DFT results

| formula | symmetry | system | functional | result |
|---|---|---|---|---|
| monoclinic intermetallic Co2Pt2Ni3 | C2/m | +0.8% uniaxial strain along [010] | DFT-PBEsol | volume 11.9 Å³/atom |
| hexagonal intermetallic Y3Co2In3 | P-62m | - | SevenNet-l3i5 (machine-learned potential) | formation energy -0.35 eV/atom |